Simulation summary

Compound; Space group; Functional; Volume [Å³/atom]
Cr3PtP4; Pm; r2SCAN meta-GGA; 14.0